amorphous InGaZnO4 (cooled at 3 K/ps), O atom (of a hydroxyl; neighbours Ga at 2.03 Å (which has 5 O), In at 2.26 Å (6 O), Zn at 2.38 Å (5 O); H at 0.968 Å; 0.97 Å from the defect) at interstitial H (charge +1; as a hydroxyl; nearest metals Ga at 2.5 Å, Zn at 2.7 Å, Zn at 2.7 Å, In at 2.8 Å and Zn at 2.8 Å) | r2SCAN meta-GGA (remark: such values missed their lab check; a learned potential made the glass) | quadrupole coupling C_Q of ¹⁷O -7.16 MHz | field-gradient asymmetry η 0.18